Computed values

Compound  System  Method  Remark  Result
Si0.5Ge0.5(100)-(2×1), with one Cl on each dimer atom  etch step (*Ge)(*Si)SiCl2 + Cl(g) → (*Si)SiCl3 + *Ge• (Cl• breaking the Si-Ge back bond, from the Si side; once the site has reacted with 1 Cl2), 1.22 nm² cell  HSE06-D3(BJ)//r²SCAN+rVV10 with a CCSD(T) cluster correction  not checked against measurements; includes the strain of a crowded layer; its electronic state is in doubt; one random arrangement of the alloy; without the halogen atom's spin-orbit coupling  reaction energy with the separated reactants as the zero of energy -2.19 eV
amorphous SiO2  reaction Si-O + NH3 → Si-NH2 + H-O of one molecule with one Si-O bond, at one 1.65 Å bond picked for a low transition state and for a low product, with the attacked Si bonded to 4 O, and the leaving O to 2 Si at an angle of 157° to the bond  rev-vdW-DF2 on r²SCAN+rVV10 geometries  the same calculation in r2SCAN+rVV10 missed its lab check on reaction energies; a learned potential made the glass  energy change on reaction, starting from the free gas and the gas-free glass (negative when favoured) -0.10 eV
the reaction Rh(chd)* + O* → Rh* + cyclo[CH(O)CHCH2CH2CHCH]* on Rh(211)  chd: 1,3-cyclohexadiene  rev-vdW-DF2  this method puts whole depositions too far uphill  reaction energy relative to isolated adsorbed species, without coadsorbate interactions 1.35 eV
CHC(C)NCHC* → CCHNCC* + CH* on Ni(111)  -  r²SCAN+rVV10//rev-vdW-DF2  not checked against measurements  reaction energy relative to isolated adsorbed species, without coadsorbate interactions -0.18 eV
reaction tmm* + O* → CH2C(CH)CH2* + OH* on Mo(111)  tmm: trimethylenemethane  rev-vdW-DF2  not checked against measurements  reaction energy relative to isolated adsorbed species, without coadsorbate interactions 0.62 eV
*CH₂CHCC → *CHCHCC + *H on Al₃Ta(110) (Al-terminated)  -  optB88-vdW//rev-vdW-DF2  not checked against measurements  reaction energy relative to isolated adsorbed species, without coadsorbate interactions 0.46 eV
the reaction Al(dmap)* → Al* + dmap* on Al/Ni-terminated NiAl(110)  dmap: 1-dimethylamino-2-propoxide  r²SCAN+rVV10//rev-vdW-DF2  this method puts whole depositions too far uphill  reaction energy relative to isolated adsorbed species, without coadsorbate interactions 1.42 eV
OH-covered Cu₂O(100) (5.6 bridging OH per nm²), a model for native Cu oxide  reaction [C5H7O2]* + Ru(tmm)(CO)3 → [C5H7O2]Ru(tmm)(CO)2* + CO (Ru(tmm)(CO)3 = tricarbonyl(trimethylenemethane)ruthenium) at a full inhibitor layer of acetylacetone (enol) (bound by Hacac + OH* → C5H7O2* + H2O; 2.8 per nm²), 1.43 nm² supercell  rev-vdW-DF2//r²SCAN+rVV10  not checked against measurements; the separated products may be too high  reaction energy to the fully separated products, referenced to the separated reactants 1.26 eV